DFT results

TmBiO3 [#161] by r²SCAN → shear modulus of elasticity 31 GPa, Young's modulus of elasticity 80 GPa